Calculated properties

Q: What does r2SCAN give for carbon at the coincidence boundary joining the (110) planes of molybdenum and body-centred cubic tantalum (preferred site, one solute per 0.63 nm², interface cell of 9:8 surface cells, relative rotation 19.5°, strain applied to Ta 1.1% and 1.1%) (remark: an idealized interface, with no sites tried inside the Ta; an atom of the conductor has entered the other material)?
A: The shortest C-Ta distance from the solute is 2.00 Å, the shortest C-Mo distance from the solute is 2.31 Å, the Bader charge of the C solute is -1.92 e and the Voronoi volume of the C solute is 9.8 Å³.